Task: estimate the ωB97X-D3(BJ) result for the gas-phase protolysis SiH2I2 + PH3 → PH2SiH2I + HI.
Answer: Si–I interatomic distance for the bond that reacts in the first reactant 2.41 Å, MBO(Si–I) for the reacting bond in the first reactant 1.18, Hirshfeld atomic charge on silicon in reactant 1 0.24 e, length of the reacting H–P bond in the second reactant 1.42 Å and H–P Mayer bond order in the second reactant (reacting bond) 0.98

Task: estimate the ωB97X-D3(BJ) result for the transition structure for gas-phase silyl-group transfer between SiH2I2 and SiHCl3 to form SiH2ISiCl3 and HI (on the singlet potential energy surface).
Answer: Si-I distance (breaking bond) 2.88 Å, Mayer bond order for the Si-I bond being cleaved 0.54, H-Si distance (breaking bond) 1.73 Å, Mayer bond order for the H-Si bond being cleaved 0.35, incipient Si–Si bond length 2.67 Å and Mayer BO (Si-Si, forming) 0.44